Calculated properties

## In₈Mg [I4/mmm]
r2SCAN meta-GGA results
energy above the convex hull: 24 meV/atom

## AgCaO₂ [Cmme]
r2SCAN meta-GGA results
hyperbolic bandwidth: 0.97 eV